Crystal  System  Method  Remark  Result
conversion of adsorbed CH₃C(C)CHC(C)CH and adsorbed oxygen into adsorbed CH₃C(C)CHC(C)C and adsorbed OH on Ru(0001)  -  optB88-vdW//rev-vdW-DF2  not checked against measurements  reaction energy (each species adsorbed separately) 0.75 eV
a-SiO₂ (4.1 OH/nm²)  reaction O-H* + MoO2Br2 → O-MoOBr2(OH)*, surface cell area 1.45 nm²  rev-vdW-DF2//r2SCAN+rVV10  not checked against measurements; one patch of a glass that a learned potential made; the slab has a lower form  reaction energy (from the separated reactants to the adsorbed products) -0.25 eV